Simulation summary

When [Ir(C6H5N3)(H2O)5]3+ in water (octahedral, singlet, ligand bound by 1 ring N, protonated at ring N; ligand, in any protonation state: benzotriazole) is calculated with B3LYP-D4/C-PCM with no outer waters, the d(Ir–N_ring) is 2.008 angstrom, the d_min(Ir–OH2) is 2.061 angstrom and the largest Ir–Ow bond distance is 2.097 angstrom.